Calculated properties

elementary step HCOOH* → CHOH* + O* on the Ru(0001) surface precovered by 3.1 Me-amd nm⁻², 1.59 nm² cell, Me-amd: N,N'-dimethylacetamidinate / harmonic transition-state theory on optB88-vdW//rev-vdW-DF2 (remark: the same calculation in rev-vdW-DF2 missed its lab check on clean surfaces' barriers; an adsorbed state may be short-lived) / base-10 logarithm of the per-site reverse rate constant in s⁻¹ at 300 °C and unit coverages 1.5
dissociation step CO(a) → C(a) + O(a) on Mo(110) with a pre-existing adlayer of 8.9 Cl atoms per nm², 1.12 nm² cell / harmonic transition-state theory on rev-vdW-DF2 (remark: this method missed its lab check on clean surfaces' barriers; the surface itself rearranges; the layer rearranges into a higher form than its reference, and a lower one may exist; the barrier may be too high, as the path starts above the reactants' lowest state) / base-10 logarithm of the per-site reverse rate constant in s⁻¹ at 300 °C and unit coverages -11.1
the reaction BH2OC(CF3)(CHC(CF3)(O))* → BHOC(CF3)(CHC(CF3)(O))* + H* on Ir(100) / harmonic transition-state theory on r2SCAN+rVV10//rev-vdW-DF2 (remark: the same calculation in rev-vdW-DF2 missed its lab check on barriers) / base-10 logarithm of the per-site reverse rate constant in s⁻¹ at 300 °C and unit coverages -0.3 / log10 of the reaction probability per gas-surface collision at 300 °C 0.0